Calculated properties

GGA-PBEsol gives a substitutional Hf impurity at the Nb site in tetragonal Au₃NbZr₄ (space group P4/mmm) (1 out of 4) a density of states within about 0.4 eV of the Fermi level of 0.959 states/eV per atom. HSE06 hybrid DFT predicts that a (001)-oriented surface of orthorhombic sodium copper trifluoride (NaCuF₃) (space group Pnma) (5.4-Å-thick slab) has an electron affinity of 3.70 eV. TM predicts that TiRhCuSn (space group F-43m) (remark: doubtful: it includes the strain energy of another functional's geometry) has a formation energy of -0.54 eV/atom. GGA-PBEsol predicts that the (100) surface of SrPt2GaGe (space group P4/nmm) (4.3 Å film) has a surface energy of 0.95 J/m2. HSE06 hybrid DFT gives a neutral O-site vacancy (3-fold site) in trigonal Al₂BaO₈Ti₂ (space group P-3) (26-atom supercell, elemental reference states) (remark: doubtful: it includes the strain energy of another functional's geometry) a formation energy of 6.22 eV. rVV10 gives a 2D sheet of monoclinic HfS₃SeTa (space group Pm) (1 ML) a cleavage energy of 0.43 J/m2. GGA-PBEsol gives the (001) orthorhombic BaGe₃Sr surface (space group Cmcm) (6.3-Å-thick slab) a density of states within about 0.2 eV of the Fermi level of 0.602 states/eV per atom. GGA-PBEsol predicts that a substitutional Zn impurity at the Cu site (site 1 of 3) in trigonal AgAl₆Cu₃ (space group P3m1) (1 out of 12) has a substitution energy of 1.04 eV. GGA-PBEsol predicts that a substitutional F impurity at the O site (5-fold site) in monoclinic FeO₃Rb₃ (space group C2/m) (1 out of 12) has a theoretical widest gap near the Fermi level of 0.870 eV and a theoretical gap between filled and empty levels of 0.870 eV. PET-OMat-S (machine-learned potential) predicts that hexagonal Al₃FeSn₂Y₃ (space group P-62m) has a lowest optical phonon at the zone centre (negative if imaginary) of 100.8 cm⁻¹. HSE06 hybrid DFT gives the (001) surface of Ir8Rh2Co (space group C2/m) (11.6 Å film) a net magnetic moment of 0.49 μB/atom. PET-OMat-S (machine-learned potential) gives tetragonal FeLaSi₃ (space group I4mm) a formation energy of -0.58 eV/atom. HISS predicts that a sheet of ScHf3Te8 (space group C2/m) (2 layers) (remark: doubtful) has a work function of 5.92 eV. MACE-MPA-0 (machine-learned potential) predicts that a neutral La-site vacancy in tetragonal Al₂LaSi₂ (space group I4/mmm) (45-atom supercell, elemental reference states) has a formation energy of 2.40 eV. optPBE-vdW gives the (311) L12 FeNi₃ surface (6.3-Å-thick slab) a work function of 4.80 eV. HSE06 hybrid DFT gives Hf substituting for Sc in ScZrRuIr (space group F-43m) (1 in 8) a density of states within about 0.4 eV of the Fermi level of 0.288 states/eV per atom.